Computed values

Si substituting for Ru at the Σ5 (210)[001] symmetric tilt grain boundary in CsCl-type RuAl, 0.84 solute atoms per nm² by RPBE (remark: not checked against measurements) -> segregation energy from the same sort of site in bulk RuAl (negative if bound) at the most stable site -2.23 eV